Calculated properties

DFT-HSE06 run on Zn4S2SeTe (space group No. 6), uniaxial strain ε = +1.6% along [100] finished: calculated band gap = 1.88 eV
DFT-HSE06 run on chalcopyrite lithium indium selenide finished: calculated band gap = 2.58 eV; vs expt.: LiInSe2 (Pna21): band gap = 2.86 eV
DFT-HSE06 run on SrCaY2Au4Zn4 (space group No. 12), (001) biaxial strain, ε = -1.2% finished: calculated band gap = 0.00 eV
DFT-HSE06 run on Sn5GeSi3C (space group No. 8), at a pressure of 1.5 GPa finished: calculated band gap = 0.00 eV
DFT-HSE06 run on Y2HfNbSi2 (space group No. 115) finished: calculated band gap = 0.00 eV
rev-vdW-DF2 run on LiSeO3F (space group No. 12) finished: calculated band gap = 3.79 eV
DFT-HSE06 run on SrMg2SbBi (space group No. 156), at the lattice parameters of BaMg2SbBi finished: calculated band gap = 1.26 eV
DSH run on In2Hf2O7 (space group No. 12), at the lattice parameters of Sc2Hf2O7 finished: calculated band gap = 5.80 eV
DFT-HSE06 run on SnZrI6 (space group No. 148) finished: calculated band gap = 1.72 eV
DFT-PBEsol run on InAl2P3 (space group Imm2) finished: calculated band gap = 1.42 eV
DFT-r2SCAN run on AlBr2I (space group No. 194) finished: calculated band gap = 0.00 eV
DFT-HSE06 run on cubic perovskite calcium ferrate(IV), at the lattice parameters of SrFeO3 finished: calculated band gap = 0.00 eV
DFT-HSE06 run on In5PBi2Sb2 (space group C2/m) finished: calculated band gap = 0.00 eV
DFT-HSE06 run on Cs2Rb6TeSe3 (space group No. 42) finished: calculated band gap = 2.53 eV
DD-r²SCANH run on MgZn4SSe4 (space group I-4m2), -2% uniaxial strain along [001] finished: calculated band gap = 3.19 eV
rSCAN run on TaRh2Ni (space group No. 123) finished: calculated band gap = 0.00 eV